DFT results

alpha-gallium nitride, S_{N}-Vac_{Ga} associate, charge -1, C1 but nearly Cs symmetry by HSE06 at r²SCAN's lattice → average S–Ga bond length over 3 bonds to the defect S 2.260 Å